Calculated properties

Q: What does PBEsol+D3 give for orthorhombic MgGeN2 (space group Pna21) (-2.25% biaxial strain in the (001) plane, other dimensions held)?
A: The harmonic average of the effective mass of holes over crystal directions is 0.632 m_0, the E<sub>strained</sub> − E<sub>unstrained</sub> is 14.66 meV/atom and the average in-plane stress (σ<sub>xx</sub> + σ<sub>yy</sub>)/2 (tensile > 0) is -9.263 GPa.

Task: estimate the PBEsol+D3(BJ) result for GeSi2N4 (space group Cc) (-1% biaxial strain in the (001) plane) (remark: doubtful).
Answer: harmonic average of the effective mass of holes over crystal directions 1.281 m_0

Q: What does PW91 give for Ga<sub>3</sub>P<sub>2</sub>As (space group P3m1) (strained +3.6% in shear between [1-100] and [0001])?
A: The harmonic average of the effective mass of holes over crystal directions is 0.177 m_0.

Task: estimate the DFT (r2SCAN) result for CsAuSe (space group Cmcm).
Answer: harmonic average of the effective mass of holes over crystal directions 0.848 m_0